{"formula": "Ru(0001) slab carrying a complete H adlayer in the fcc hollows", "case": "reaction HfCp(NMe2)3 → Hf(C5H5)(NMe2)2* + NMe2* (HfCp(NMe2)3 = (cyclopentadienyl)tris(dimethylamido)hafnium), surface cell area 1.01 nm²", "xc": "r2SCAN+rVV10", "remark": "crowded by its periodic images", "Bader charge on the reacting Hf atom in the transition state [e]": 2.28, "Bader charge on the reacting N atom in the transition state [e]": -1.01}
{"formula": "Lu₃BC₃", "sg": "Cmcm", "case": "relaxed using the r2SCAN functional, a the shortest axis and c the longest", "xc": "DFT-HSE06", "areal ballistic conductance for transport normal to the (001) plane [×10¹⁵ S/m²]": 0.0729, "areal ballistic conductance for transport normal to the (100) plane [×10¹⁵ S/m²]": 0.0878, "areal ballistic conductance for transport normal to the (010) plane [×10¹⁵ S/m²]": 0.0849, "areal ballistic conductance for transport normal to the (110) plane [×10¹⁵ S/m²]": 0.0940, "areal ballistic conductance for transport normal to the (101) plane [×10¹⁵ S/m²]": 0.0891, "areal ballistic conductance for transport normal to the (011) plane [×10¹⁵ S/m²]": 0.0867}
{"formula": "WC", "sg": "P-6m2", "case": "Si on C's site", "xc": "RPBE on r2SCAN geometries", "remark": "not checked against measurements", "defect formation energy of dissolved Si, carbon chemical potential from diamond, Si from its bulk [eV]": 3.41}
{"formula": "bare TiN(100)", "case": "reaction [C4H9O3P]H* + Mo(NtBu)2(NMe2)2 → [C4H9O3P]Mo(NtBu)2(NMe2)* + HNMe2 (Mo(NtBu)2(NMe2)2 = bis(tert-butylimido)bis(dimethylamido)molybdenum) at a full inhibitor layer of butylphosphonic acid (bound by BuPO3H2 → PC4H10O3* + ½ H2; 5.6 per nm²), less one molecule per cell,, 1.78 nm² cell, gas at 10 Pa", "xc": "transition-state theory on rev-vdW-DF2//r2SCAN+rVV10", "remark": "not checked against measurements; from a constrained structure, not a true saddle; the final products' energy is unknown; with estimated vibrations", "common logarithm of the net per-site reaction rate in s⁻¹ at 150 °C, competition from other reactions ignored": -57.1, "common logarithm of the net per-site reaction rate in s⁻¹ at 250 °C, competition from other reactions ignored": -47.6, "common logarithm of the net per-site reaction rate in s⁻¹ at 350 °C, competition from other reactions ignored": -41.1}
{"formula": "OsAl", "sg": "Pm-3m", "case": "randomly distributed substitutional Os on Al sites, 12% of Al sites, equivalent to 6.1 per 100 total lattice sites, no thermal vibrations, isotropic average", "xc": "r2SCAN + Kubo-Greenwood on PBEsol geometries", "remark": "not checked against measurements; run without spin, though such a defect may be magnetic; spin-orbit coupling, which is left out, would probably raise it", "residual (zero-temperature) resistivity [uOhm cm]": 53.5, "specific residual resistivity of the defects ρ0/c [μΩ cm per % of sites]": 8.7}
{"formula": "the reaction Mo(NH2)I2* + H* → Mo(NH2)I* + HI* on Mo/N-terminated β-Mo2N(001)", "xc": "r2SCAN+rVV10//rev-vdW-DF2", "remark": "the same calculation in rev-vdW-DF2 missed its lab check; the program warned about an electronic state; the barrier may be far too high, as the path may not begin at the reactant's lowest pose; probably too high; only an estimate, as no saddle converged", "barrier height from the separately adsorbed reactants [eV]": 2.46}
{"formula": "vacant O site near the boundary between non-crystalline Al₂O₃ and non-crystalline In₃GaZn₂O₈", "case": "at a depth of 0.4 Å in amorphous Al₂O₃ from interface 2, with 2 Al and 2 Zn nearest neighbors", "xc": "TASK", "remark": "one site in one model; a metastable level in HSE06; the same calculation in HSE06 missed its lab check", "trap energy ET − EV for the +1/0 transition, with respect to the a-In₃GaZn₂O₈ valence band [eV]": 1.56}
{"formula": "clean NiAl(110) with adsorbed Cr(CO)₆", "case": "adsorbed without dissociation, 1.08/nm²", "xc": "vdW-DF2", "remark": "the same calculation in r2SCAN+rVV10 missed its lab check; at best metastable, as a reacted form is lower in r2SCAN+rVV10", "adsorption energy, defined as E(adsorbate/surface) − E(surface) − E(free adsorbate) [eV]": 1.01}
{"formula": "clean AlN(10-10) surface", "case": "reaction Ge (adatom) + Al (top layer) → Ge (top layer) + Al (adatom) (incorporation of an adatom), 1.23 nm² supercell", "xc": "RPBE//r2SCAN+rVV10", "remark": "not checked against measurements", "E_inc (negative = favorable) [eV]": 1.22}
{"formula": "CHC* dissociation to C2* + H* on the CoSi(100) surface exposing both Co and Si", "xc": "harmonic transition-state theory on RPBE//rev-vdW-DF2", "log10 of the forward rate coefficient in s⁻¹ at 200 °C": 2.6, "log10 of the forward rate coefficient in s⁻¹ at 300 °C": 4.4, "log10 of the forward rate coefficient in s⁻¹ at 400 °C": 5.7, "base-10 logarithm of the per-site reverse rate constant in s⁻¹ at 300 °C and unit coverages": 9.6}
{"formula": "an isolated pair of neutral I and Os atoms", "case": "lowest electronic state found, head-on collision, by centre-of-mass energy", "xc": "scalar-relativistic Hartree-Fock", "remark": "not checked against measurements; lacks spin-orbit coupling, which matters here", "turning-point distance for a collision energy of 1 eV [Å]": 2.143, "turning-point distance for a collision energy of 3 eV [Å]": 2.023, "turning-point distance for a collision energy of 10 eV [Å]": 1.812, "turning-point distance for a collision energy of 30 eV [Å]": 1.572, "turning-point distance for a collision energy of 100 eV [Å]": 1.284}
{"formula": "bare Mo(110) substrate", "case": "ordered monolayer of the sulfonic acid C4H10O3S (R-SO3H → RSO3* + ½ H2, R = butyl), 4.09 × 10¹⁴ molecules/cm², 2 per cell", "xc": "BEEF-vdW on rev-vdW-DF2 geometries", "remark": "this kind of calculation missed its lab check; such changes were mostly too negative", "work function shift relative to the uncoated surface [eV]": -2.75}
{"formula": "low-density a-InGaZnO₄ (ρ = 5.53 g/cm³)", "case": "O atom (bonded to 4 In at 2.15 to 2.28 Å), quenched sample no. 8, free of defects", "xc": "DFT-r2SCAN", "remark": "such values missed their lab check; a learned potential made the glass", "NQCC C_Q for ¹⁷O [MHz]": 3.26, "ηQ": 0.71}
{"formula": "the gas-phase reaction SnMe3(OiPr) → SnMe3(OH) + propene", "xc": "r2SCAN-D4//PBE0-D3(BJ)", "remark": "not checked against measurements", "reaction enthalpy at 298 K [kJ/mol]": 63.8}
{"formula": "OH-terminated amorphous SiO₂ (4.1 OH nm⁻²)", "case": "reaction O-H* + SiH3Me → O-SiH2Me* + H2 (SiH3Me = methylsilane), surface cell area 1.45 nm²", "xc": "ωB97M-V//r2SCAN+rVV10", "remark": "not checked against measurements; one patch of a glass that a learned potential made; the slab has a lower form", "reaction energy to the adsorbed products, relative to the separated reactants [eV]": -1.18, "net reaction energy with reactants and products at infinite separation [eV]": -1.13, "reaction energy for desorption of the gaseous product [eV]": 0.05}
{"formula": "Ca-Zr co-doped h-BN-like GaN (16.7% Ca, 16.7% Zr of cation sites), constrained to be planar", "case": "zero stress, one Ga₃₂Ca₈Zr₈N₄₈ special quasirandom structure (SQS)", "xc": "r2SCAN+rVV10", "effective coordination number of Ga": 3.7, "average bond length lav of Ga [Å]": 1.989, "effective coordination number of Ca": 4.8, "average bond length lav of Ca [Å]": 2.294, "effective coordination number of Zr": 4.5, "average bond length lav of Zr [Å]": 2.117}
{"formula": "monoclinic hafnium oxide", "sg": "P2₁/c", "case": "H–O complex (Hᵢ–Oᵢ), charge 0, spin 1/2, about C1 symmetry, nucleus: Hf with 8 O at 2.09 to 2.38 Å, 2.19 Å from the atom with the most spin", "xc": "r2SCAN on HSE06 geometries", "remark": "this charge is never the stable one; the isotropic part lacks core polarization", "isotropic hyperfine coupling constant of ¹⁷⁷Hf [MHz]": -14.3, "dipolar ¹⁷⁷Hf hyperfine coupling constant T (A∥ = a_iso + 2T) [MHz]": -0.59}
{"formula": "β-Si3N4(0001) with 6.0 NH2 and 6.0 NH per nm²", "xc": "PBEsol ΔSCF on r2SCAN+rVV10 geometries", "remark": "its lab check passed, but had no case like this", "Si 2p3/2 binding energy (interior line, about 4 Å deep, referenced to the vacuum level, calibrated to one measured line) [eV]": 104.55, "N 1s binding energy (interior line, about 4 Å deep, referenced to the vacuum level, calibrated to one measured line) [eV]": 400.55}
{"formula": "SiMe2(NMe2)2 adsorbed on hydroxylated anatase TiO2(001), with 4.7 terminal OH per nm²", "case": "adsorbed without dissociation, 0.78/nm²", "xc": "RPBE-D3//r2SCAN+rVV10", "remark": "not checked against measurements; the real surface's reconstruction is left out; at best metastable, as a reacted form is lower in r2SCAN+rVV10", "adsorption energy, defined as E(adsorbate/surface) − E(surface) − E(free adsorbate) [eV]": -0.98}
{"formula": "clean copper (111) surface", "case": "isopropoxodimethylaluminium adsorbed on a full inhibitor layer of acetic acid (bound by AcOH → C2H3O2* + ½ H2; 6.7 per nm²), less one molecule per cell,, surface cell area 1.48 nm²", "xc": "r2SCAN+rVV10", "remark": "not checked against measurements", "E_ads of the molecule (negative = bound) [eV]": -1.37}
{"formula": "isolated Zn atom on free-standing monolayer 1H-MoS₂ containing a tilt grain boundary of misorientation angle 21.8° made of 5- and 7-membered rings with S-S homoelemental bonds", "xc": "r2SCAN+rVV10", "remark": "this method missed its lab check", "binding strength at the deepest site, measured from the isolated atom (positive if bound) [eV]": 1.05, "ΔE at the most stable site vs. bulk Zn [eV]": 0.63, "most favourable site energy, adatom on the perfect sheet taken as zero [eV]": -0.86}
{"formula": "a-InZnO (In:Zn = 5:1)", "case": "Zn atom (neighbours O at 1.90, 2.00, 2.07 and 2.07 Å; nearest metal In at 2.87 Å; 2.81 Å from the defect) at interstitial H (charge 0; as H on metal; nearest metals Zn at 1.9 Å, Zn at 2.8 Å, Zn at 3.0 Å, In at 3.0 Å and In at 3.1 Å)", "xc": "DFT-r2SCAN", "remark": "a learned potential made the glass; this form is never the stable one in HSE06", "s-orbital spin population in the atom's PAW sphere [electrons]": -0.002, "spin-up minus spin-down p occupancy of the atom's PAW sphere [electrons]": -0.002, "d-projected spin population within the atomic PAW sphere [electrons]": 0.000}
{"formula": "CCl₂Br₂ → CClBr₂ + Cl (gas phase)", "xc": "r2SCAN-D4//ωB97X-D3(BJ)", "remark": "not checked against measurements", "energy required to break the bond at T = 0 K [eV]": 2.72}
{"formula": "the gas-phase reaction SnMe3(NCO) → SnMe3 + NCO", "xc": "a collision-limit estimate on ωB97M(2)//PBE0-D3(BJ)", "remark": "not checked against measurements", "log10 of an upper bound on the high-pressure rate constant in s⁻¹ at 200 °C": -28.0, "log10 of an upper bound on the high-pressure rate constant in s⁻¹ at 300 °C": -20.0, "log10 of an upper bound on the high-pressure rate constant in s⁻¹ at 400 °C": -14.3}